Formula	Symmetry	Functional	Remark	Formation energy [eV/atom]	lab value
4H-tin disulfide	-	PBE+D3	doubtful: it includes the strain energy of another functional's geometry	-0.47	SnS2 (hexagonal, P-3m1): formation enthalpy -153.6 kJ/mol (298.15 K)
Sb2Se2Te	R3m	r²SCAN+D3(BJ)	doubtful: it includes the strain energy of another functional's geometry	-0.23	-
TaCo2Cu	P3m1	GGA-PBE	doubtful: it includes the strain energy of another functional's geometry	0.27	-
Al6FeMo	C2/m, No. 12	SevenNet-l3i5 (machine-learned potential)	doubtful: it relaxed to a cell whose proportions differ from the given one's by over 8%	-0.26	-
ordered LaIn4.5Ga1.5	Cm, No. 8	GGA-PBEsol	-	-0.30	-
C2GeO4Si3	C2, No. 5	rSCAN	doubtful: it includes the strain energy of another functional's geometry	-1.44	-
InGaSbBi	R3m	GGA-PBEsol	-	0.01	-
cadmium sulfide	P63mc, No. 186	PET-MAD-S 1.6 (machine-learned potential)	-	-0.83	CdS (hexagonal, P63mc): formation enthalpy -149.4 kJ/mol (298 K)